Crystal; Case; Functional; Remark; Initial-state Ga 1s core-level binding energy shift relative to the Ga average in the defect-free film [eV]; Change in the atom's initial-state Ga 1s binding energy on introducing the defect [eV]
a-InGaZnO4 at a low density of 4.75 g/cm³; "Ga atom (neighbours O at 1.84, 1.85, 1.86 and 1.95 Å; nearest metal Ga at 3.20 Å; 1.86 Å from the defect) at an O vacancy (charge +2; the missing O was bonded to 1 In and 2 Ga; nearest metals Ga at 1.9 Å, Ga at 2.0 Å, In at 2.4 Å, Ga at 3.3 Å and Ga at 3.5 Å)"; r2SCAN meta-GGA; "not checked against measurements; a learned potential made the glass; without the cell's charged background, about 0.2 eV higher per unit of positive charge; with the core hole its sign may differ"; 0.53; 0.89